First-principles data

According to r2SCAN meta-GGA, Mo1 Sb2 Zr6 (P-62m, no. 189) has an electrons per atom (filled shells, Zr 4d) of 3.1, a band centre from the Fermi level (filled shells, Zr 4d) of -1.77 eV, an electrons per atom (filled shells, Mo 4d) of 5.4, a band centre from the Fermi level (filled shells, Mo 4d) of -2.07 eV, an electrons per atom (filled shells, Sb 5s) of 1.5 and a band centre from the Fermi level (filled shells, Sb 5s) of -10.23 eV.

At the r2SCAN+rVV10 level, Eu1 Ge1 K1 S4 (P21, no. 4) shows an electrons per atom (filled shells, K 3p) of 6.0, a band centre from the Fermi level (filled shells, K 3p) of -12.88 eV, an electrons per atom (filled shells, Eu 5d) of 1.7, an electrons per atom (filled shells, Eu 4f) of 6.4, a band centre from the Fermi level (filled shells, Eu 4f) of -1.05 eV and an electrons per atom (filled shells, Ge 4s) of 1.1.